Mg3Ru2In5 in Pm, monoclinic; DFT-r2SCAN; formation energy: -0.08 eV/atom
Co4NiB in Cmcm; DFT-r2SCAN; bulk modulus: 214 GPa
MnAl3N4 in P-4m2, tetragonal; DFT-r2SCAN; bulk modulus: 196 GPa
YInW2N6 in P2_1/c, monoclinic; DFT-r2SCAN; formation energy: -0.72 eV/atom
Y2Mn3Al(11-23) slab in R-3m, rhombohedral; DFT-r2SCAN; surface energy: 1.39 J/m2
BiPtO4 in R-3m, rhombohedral; r2SCAN+rVV10; net magnetic moment: 0.00 μB/atom
RbLi3TiS4 in R3m, rhombohedral; HSEsol; volume: 24.6 Å³/atom
CrAg in C2/m, monoclinic; DFT-r2SCAN; net magnetic moment: 0.00 μB/atom
MgPNS2 in P4_2/mcm, tetragonal; r2SCAN+rVV10; formation energy: -0.66 eV/atom
CoPd3 in P-6m2; DFT-r2SCAN; net magnetic moment: 0.76 μB/atom; vs measured: CoPd3 (phase not stated): saturation moment per atom 0.85 μB (extrapolated to 0 K and infinite field, magnetic induction)
Fe4In2O9 in R-3c, rhombohedral; r2SCAN+U; magnetisation with spins free to turn: 0.22 T; net moment per magnetic atom with spins free to turn: 0.82 μB
TmSc3O6 in Ibca, orthorhombic; DFT-r2SCAN; density: 5.35 g/cm³; energy above competing phases: 15 meV/atom
Zn3Sb2P4 in R-3m, rhombohedral; r2SCAN+rVV10; formation energy: -0.02 eV/atom
Li14Rh3Be2H11 in I4mm, tetragonal; DFT-r2SCAN; theoretical band gap: 0.00 eV
technetium(IV) oxide (TcO2) in P4_2/mnm, tetragonal; DFT-r2SCAN; net magnetic moment: 0.00 μB/atom
Th2BeSi in R3m, rhombohedral; DFT-r2SCAN; volume: 24.1 Å³/atom